We ran harmonic transition-state theory on rev-vdW-DF2 on the reaction HCl* + O* → OH* + Cl* on Si-terminated IrSi(011) (axes b < a < c) (remark: this method missed its lab check on barriers) and found that its log10 of the forward rate constant in s⁻¹ (200 °C, per site at unit coverages) is 11.4, its log10 of the forward rate constant in s⁻¹ (300 °C, per site at unit coverages) is 11.7, its log10 of the forward rate constant in s⁻¹ (400 °C, per site at unit coverages) is 11.9 and its log10 of the backward rate constant in s⁻¹ (300 °C, per site at unit coverages) is -8.3.